Computed values

compound; symmetry; theory; result
InMn3Pd12; P4/mmm, tetragonal; r2SCAN; "elastic stiffness C11 198 GPa; elastic stiffness C12 146 GPa; elastic stiffness C13 142 GPa; elastic stiffness C33 196 GPa; elastic stiffness C44 76.8 GPa; elastic stiffness C66 78.9 GPa"
Al3Au4GeLa2; P-4m2, tetragonal; r2SCAN; "volume-normalised absorption cross-section of a small spherical particle in water over 400–700 nm 21 μm²/μm³; volume-normalised absorption cross-section of a small spherical particle in water over 700–1350 nm 6.6 μm²/μm³"